Simulation summary

[DFT-r2SCAN] Nb2FeNiSn2 (space group I-42d, #122), calculated at 600 K: phonon frequency at which cumulative κ_lat reaches 50% of the total = 79 cm-1, phonon frequency at which cumulative κ_lat reaches 90% of the total = 180 cm-1
[DFT-r2SCAN] spinel MgSc2Te4: Frohlich mass (hole) = 0.50 mₑ, electron Fröhlich mass = 0.41 mₑ